LAK on r2SCAN geometries run on a-InGaZnO4 at a low density of 4.75 g/cm³, Zn atom (bonded to 4 O at 1.90 to 2.21 Å), quenched structure 2, no defects (remark: such values missed their lab check; a learned potential made the glass) finished: ⁶⁷Zn quadrupole coupling C_Q (eQV_zz/h) = 37.7 MHz